Simulation summary

Compound, Symmetry, Method, Softest optical mode frequency at q = 0 (negative if unstable) [cm^-1]
TiWP2, P-3m1, MACE-MPA-0 (machine-learned potential), 170.5